According to TASK, Cu3ScSe3 [R-3, No. 148] has a computed direct–fundamental bandgap difference (TASK) of 0.11 eV.
At the TASK level, BaTiOF4 [Pbcm] shows a computed direct–fundamental bandgap difference (TASK) of 0.00 eV.